| Crystal | System | Functional | Remark | Result |
|---|---|---|---|---|
| a-HfO2/a-InGaZn4O7 stack | mean line of the regular Ga atoms inside the amorphous InGaZn4O7 in a stack | r2SCAN ΔSCF on HSE06 geometries | one small model of the interface | difference of the Ga 2p binding energy from that of gaseous GaCl3 (the solid's counted from the valence band maximum of amorphous InGaZn4O7, and the gas's from the vacuum level) -10.32 eV |
| In0.5Ga0.5As(110) with an overlayer of Al2O3 | mean line of the regular Ga atoms inside the In0.5Ga0.5As in a stack | PBEsol ΔSCF on HSE06 geometries | one small model of the interface; the alloy is an ordered stand-in | difference of the Ga 2p binding energy from that of gaseous GaCl3 (the solid's counted from the valence band maximum of In0.5Ga0.5As, and the gas's from the vacuum level) -9.06 eV |
| a-Al2O3/a-InGa3Zn2O8 stack | mean line of the regular Ga atoms inside the amorphous InGa3Zn2O8 in a stack | r2SCAN ΔSCF on HSE06 geometries | one small model of the interface | difference of the Ga 2p binding energy from that of gaseous GaCl3 (the solid's counted from the valence band maximum of amorphous InGa3Zn2O8, and the gas's from the vacuum level) -10.27 eV |
| Si3N4/GaN (polar faces) | mean line of the regular Ga atoms inside the GaN in a stack | r2SCAN ΔSCF on HSE06 geometries | one small model of the interface | difference of the Ga 2p binding energy from that of gaseous GaCl3 (the solid's counted from the valence band maximum of GaN, and the gas's from the vacuum level) -10.55 eV |